DFT results

monoclinic ZrO2 (P21/c) with compensating vacancies on 1.56% of the O sites and 6.25 cat.% Y successively filling adjacent cation planes perpendicular to the b axis of the polar phase (variable-cell relaxation to zero stress, Zr30Y2O63 supercell) was studied in HSE06 (remark: not checked against measurements), where its minimum pseudocubic lattice parameter equals 5.170 Å, its bpc (apc ≤ bpc ≤ cpc) equals 5.211 Å and its largest of the three pseudocubic cell lengths equals 5.336 Å. charge-compensated Ga-doped tetragonal Hf0.75Zr0.25O2 (P42/nmc) with Ga on 6.25% of cation sites and vacancies on 1.56% of O sites (no applied stress, one SQS realization with cell contents Hf23Zr7Ga2O63) was studied in LDA (remark: not checked against measurements; the tetragonal cell is distorted, and is tetragonal only on average), where its minimum pseudocubic lattice parameter equals 5.016 Å, its bpc (apc ≤ bpc ≤ cpc) equals 5.032 Å and its largest of the three pseudocubic cell lengths equals 5.118 Å. charge-compensated Mg-doped tetragonal Hf0.5Zr0.5O2 (P42/nmc) with Mg on 3.12% of cation sites and vacancies on 1.56% of O sites (in-plane cell vectors of the polar phase's (111) plane scaled by +2% biaxial strain, own orientation of lowest energy, one special quasi-random Zr16Hf15MgO63 cell) was studied in r2SCAN (remark: not checked against measurements; the tetragonal cell is distorted, and is tetragonal only on average), where its minimum pseudocubic lattice parameter equals 5.088 Å, its bpc (apc ≤ bpc ≤ cpc) equals 5.126 Å and its largest of the three pseudocubic cell lengths equals 5.228 Å. polar orthorhombic (Pca21) ZrO2 with Al on 6.25% of the cation sites and compensating vacancies on 1.56% of the O sites (in-plane cell vectors of the polar phase's (111) plane scaled by 0% biaxial strain, own orientation of lowest energy, one special quasi-random Zr30Al2O63 cell) was studied in LDA (remark: not checked against measurements), where its minimum pseudocubic lattice parameter equals 5.004 Å, its bpc (apc ≤ bpc ≤ cpc) equals 5.006 Å and its largest of the three pseudocubic cell lengths equals 5.191 Å.